Q: What does LAK ΔSCF on r2SCAN geometries give for an In atom (with a share of the trapped electrons; neighbours O at 2.12, 2.23, 2.36 and 2.37 Å; nearest metal Zn at 2.66 Å; 3.88 Å from the defect) at an O vacancy with one H 6.0 Å away (charge -1; as H on metal; the missing O was bonded to 1 In and 2 Ga; the metals nearest to the vacant site are In at 2.0 Å, Zn at 2.3 Å, Ga at 2.5 Å, Ga at 3.0 Å and In at 3.1 Å) in amorphous In-Ga-Zn-O (In:Ga:Zn = 2:3:1) (remark: not checked against measurements; a learned potential made the glass; it may ionize in a larger cell; metals trap two of the electrons, and in HSE06 such forms are almost never as stable as charge +1; without the cell's charged background, about 0.2 eV higher per unit of positive charge)?
A: The In 3d core-level binding energy shift relative to the In average in the defect-free film is -0.35 eV.

Task: estimate the LAK ΔSCF on r2SCAN geometries result for an In atom (neighbours O at 2.12, 2.12, 2.14, 2.14 and 2.18 Å; nearest metal Ga at 3.27 Å; 2.84 Å from the defect) at interstitial H (charge +1; as a hydroxyl; nearest metals In at 2.4 Å, In at 2.6 Å, Ga at 2.8 Å, In at 2.8 Å and In at 3.0 Å) in amorphous InGaO_x (In/Ga = 3/1) (remark: not checked against measurements; a learned potential made the glass; includes a lasting rearrangement of the glass; without the cell's charged background, about 0.2 eV higher per unit of positive charge).
Answer: In 3d core-level binding energy shift relative to the In average in the defect-free film 0.03 eV

Q: What does HSE06 ΔSCF on r2SCAN geometries give for a complex of C replacing P and Se replacing P in InP (charge 0, atom: In with 1 C at 2.20 Å, 2 P at 2.58 Å and 1 Se at 2.80 Å, 2.2 Å from the defect) (remark: such values missed their lab check, which had only other elements; one k-point can split like atoms by about 0.3 eV)?
A: The In 3d core-level shift relative to the perfect crystal is 0.04 eV.

Task: estimate the r2SCAN ΔSCF result for an In atom (neighbours O at 2.06, 2.07, 2.14, 2.19 and 2.23 Å; nearest metal Zn at 3.04 Å; 2.48 Å from the defect) at an O vacancy (charge +2; the missing O was bonded to 3 In; nearest metals In at 2.0 Å, In at 2.5 Å, In at 3.4 Å, In at 3.5 Å and In at 3.7 Å) in amorphous In-Zn oxide (In:Zn = 2:1) (remark: not checked against measurements; a learned potential made the glass; without the cell's charged background, about 0.2 eV higher per unit of positive charge).
Answer: In 3d core-level binding energy shift relative to the In average in the defect-free film 0.11 eV

Q: What does HSE06 ΔSCF on r2SCAN geometries give for an In atom (with a share of the trapped electrons; neighbours O at 2.13, 2.14, 2.19 and 2.33 Å; nearest metal In at 2.92 Å; 2.01 Å from the defect) at an O vacancy (charge 0; the missing O was bonded to 4 In; nearest metals In at 1.4 Å, In at 2.0 Å, In at 2.4 Å, In at 2.5 Å and Zn at 3.3 Å) in amorphous InZnO_x (In/Zn = 1/1) (remark: not checked against measurements; a learned potential made the glass)?
A: The In 3d core-level binding energy shift relative to the In average in the defect-free film is 0.04 eV.

Q: What does r2SCAN ΔSCF on HSE06 geometries give for an In atom (bonded to 6 O at 2.03 to 2.39 Å; 0.9 Å from the defect's centre; 2.3 Å into the amorphous InGa3Zn2O8 from the interface) at a Ga vacancy with added H (charge +1; spin moment 1 μB; 1.4 Å into the amorphous InGa3Zn2O8 from the interface) in a stack of amorphous HfO2 on amorphous InGa3Zn2O8 (remark: atoms' shifts narrowly missed their lab check; one small model of the interface; the mean of any spin-split line; includes a wider rearrangement of the stack; atoms move off their sites; the passivant doesn't stay bonded at the defect)?
A: The In 3d BE shift vs. the same atom without the defect is 0.07 eV.

Q: What does r2SCAN ΔSCF give for an In atom (with a share of the trapped electrons; neighbours O at 2.12, 2.15 and 2.20 Å; nearest metal Zn at 2.73 Å; 4.56 Å from the defect) at interstitial H (charge -1; as a hydroxyl; nearest metals Zn at 2.4 Å, Zn at 2.6 Å, Zn at 2.7 Å, Zn at 2.9 Å and Zn at 3.0 Å) in amorphous InZnO_x (In/Zn = 1/5) (remark: not checked against measurements; a learned potential made the glass; it may ionize in a larger cell; metals trap two of the electrons, and in HSE06 such forms are almost never as stable as charge +1; without the cell's charged background, about 0.2 eV higher per unit of positive charge)?
A: The In 3d core-level binding energy shift relative to the In average in the defect-free film is -0.94 eV.

Q: What does r2SCAN ΔSCF give for an In atom (neighbours O at 2.14, 2.16, 2.20, 2.23 and 2.25 Å; H at 1.90 Å; nearest metal Zn at 3.00 Å; 1.9 Å from the defect) at an O vacancy holding one H (charge +1; as H on metal; the missing O was bonded to 2 In and 2 Zn; nearest metals Zn at 1.9 Å, In at 2.0 Å, Zn at 2.3 Å, In at 2.4 Å and Zn at 3.3 Å) in amorphous InZnO_x (In/Zn = 1/2) (remark: not checked against measurements; a learned potential made the glass; without the cell's charged background, about 0.2 eV higher per unit of positive charge)?
A: The In 3d core-level binding energy shift relative to the In average in the defect-free film is -0.36 eV.

Task: estimate the r2SCAN ΔSCF result for an In atom (with a share of the trapped electrons; neighbours O at 2.12, 2.18, 2.28 and 2.30 Å; nearest metal Zn at 2.86 Å; 1.71 Å from the defect) at an O vacancy with one H 2.4 Å away (charge -1; as H on metal; the missing O was bonded to 1 In and 3 Zn; the metals nearest to the vacant site are In at 1.7 Å, Zn at 1.8 Å, Zn at 2.0 Å, Zn at 2.3 Å and In at 3.3 Å) in amorphous InZnO_x (In/Zn = 1/3) (remark: not checked against measurements; a learned potential made the glass; it may ionize in a larger cell; metals trap two of the electrons, and in HSE06 such forms are almost never as stable as charge +1; without the cell's charged background, about 0.2 eV higher per unit of positive charge).
Answer: In 3d core-level binding energy shift relative to the In average in the defect-free film -0.86 eV

Task: estimate the r2SCAN ΔSCF result for an In atom (with a share of the trapped electrons; neighbours O at 2.20, 2.24, 2.25 and 2.26 Å; nearest metal In at 2.98 Å; 2.81 Å from the defect) at interstitial H (charge -1; as a hydroxyl; nearest metals Zn at 2.5 Å, Zn at 2.7 Å, In at 2.8 Å, In at 2.8 Å and In at 2.9 Å) in amorphous InZnO_x (In/Zn = 5/1) (remark: not checked against measurements; a learned potential made the glass; it may ionize in a larger cell; metals trap two of the electrons, and in HSE06 such forms are almost never as stable as charge +1; without the cell's charged background, about 0.2 eV higher per unit of positive charge).
Answer: In 3d core-level binding energy shift relative to the In average in the defect-free film 0.09 eV

Task: estimate the r2SCAN ΔSCF result for an In atom (with a share of the trapped electrons; neighbours O at 2.22, 2.27, 2.34 and 2.39 Å; H at 2.12 Å; nearest metal In at 2.84 Å; 1.73 Å from the defect) at an O vacancy holding one H (charge -1; as H on metal; the missing O was bonded to 2 In and 2 Zn; nearest metals In at 1.7 Å, Zn at 1.9 Å, In at 2.1 Å, Zn at 2.4 Å and Ga at 3.4 Å) in non-crystalline InGaZnO4 formed by cooling at 3 kelvin per picosecond (remark: not checked against measurements; a learned potential made the glass; it may ionize in a larger cell; metals trap two of the electrons, and in HSE06 such forms are almost never as stable as charge +1; without the cell's charged background, about 0.2 eV higher per unit of positive charge).
Answer: In 3d core-level binding energy shift relative to the In average in the defect-free film 0.12 eV

Task: estimate the HSE06 ΔSCF on r2SCAN geometries result for an In atom (neighbours O at 2.06, 2.10, 2.11, 2.11 and 2.28 Å; nearest metal Zn at 2.99 Å; 2.26 Å from the defect) at an O vacancy (charge +2; the missing O was bonded to 4 In; nearest metals In at 2.3 Å, In at 2.5 Å, In at 2.6 Å, Zn at 3.2 Å and In at 3.4 Å) in amorphous In-Ga-Zn-O (In:Ga:Zn = 4:2:3) (remark: not checked against measurements; a learned potential made the glass; without the cell's charged background, about 0.2 eV higher per unit of positive charge).
Answer: In 3d core-level binding energy shift relative to the In average in the defect-free film -0.07 eV

Q: What does LAK ΔSCF on r2SCAN geometries give for an In atom (neighbours O at 2.12, 2.12, 2.14, 2.18 and 2.19 Å; nearest metal In at 3.10 Å; 3.3 Å from the defect) at interstitial H (charge +1; as a hydroxyl; nearest metals In at 2.4 Å, In at 2.6 Å, Ga at 3.0 Å, In at 3.1 Å and In at 3.3 Å) in amorphous In-Ga-Zn oxide (In:Ga:Zn = 3:2:1) (remark: not checked against measurements; a learned potential made the glass; without the cell's charged background, about 0.2 eV higher per unit of positive charge)?
A: The In 3d core-level binding energy shift relative to the In average in the defect-free film is 0.29 eV.

Task: estimate the r2SCAN ΔSCF result for an In atom (with a share of the trapped electrons; neighbours O at 2.13, 2.21, 2.28 and 2.43 Å; H at 2.22 Å; nearest metal In at 2.73 Å; 1.96 Å from the defect) at an O vacancy holding one H (charge -1; as H on metal; the missing O was bonded to 3 In and 1 Ga; nearest metals In at 2.0 Å, Ga at 2.1 Å, In at 2.2 Å, In at 2.2 Å and Zn at 3.3 Å) in amorphous In-Ga-Zn-O (In:Ga:Zn = 3:1:2) (remark: not checked against measurements; a learned potential made the glass; it may ionize in a larger cell; metals trap two of the electrons, and in HSE06 such forms are almost never as stable as charge +1; without the cell's charged background, about 0.2 eV higher per unit of positive charge).
Answer: In 3d core-level binding energy shift relative to the In average in the defect-free film -0.47 eV

Task: estimate the HSE06 ΔSCF on r2SCAN geometries result for an In atom (neighbours O at 2.05, 2.11, 2.16 and 2.19 Å; H at 1.88 Å; nearest metal In at 3.25 Å; 1.88 Å from the defect) at interstitial H (charge -1; as H on metal; nearest metals In at 1.9 Å, In at 2.7 Å, In at 2.9 Å, In at 3.1 Å and In at 3.2 Å) in amorphous In2O3 (remark: not checked against measurements; a learned potential made the glass; usually not the lowest form at this charge; without the cell's charged background, about 0.2 eV higher per unit of positive charge).
Answer: In 3d core-level binding energy shift relative to the In average in the defect-free film -0.48 eV

Q: What does LAK ΔSCF on r2SCAN geometries give for an In atom (neighbours O at 2.06, 2.07, 2.29 and 2.39 Å; H at 1.72 Å; nearest metal In at 3.17 Å; 1.72 Å from the defect) at an O vacancy holding two H (charge 0; as two H on metals; the missing O was bonded to 2 In and 1 Ga; nearest metals Ga at 1.9 Å, In at 2.0 Å, In at 2.1 Å, In at 3.4 Å and In at 3.8 Å) in amorphous InGaO_x (In/Ga = 2/1) (remark: not checked against measurements; a learned potential made the glass; the structure isn't a minimum in HSE06; includes a lasting rearrangement of the glass)?
A: The In 3d core-level binding energy shift relative to the In average in the defect-free film is -0.20 eV.